First-principles data

| compound | case | functional | remark | theoretical average energy of the second-lowest in-gap majority-spin W d state, referenced to the valence band maximum [eV] | theoretical bottom of the second-lowest majority-spin W d level in the gap (above the valence band edge) [eV] | theoretical top of the second-lowest majority-spin W d level in the gap (above the valence band edge) [eV] | filling of the second-lowest in-gap W d level (majority spin) [%] | share on W of the second-lowest majority-spin W d level in the gap [%] |
|---|---|---|---|---|---|---|---|---|
| MgZnO2 in space group Pmc2₁ doped to 1.3×10²¹ cm⁻³ with W on the Zn sublattice (6.25% of sites) | ordered alloy, periodic array of neutral dopants, at the undoped r2SCAN lattice, site symmetry 1, no spin-orbit coupling | TASK on r2SCAN geometries | not checked against measurements; another form is close in energy, and other methods may prefer it | 2.54 | 2.53 | 2.56 | 100 | 67 |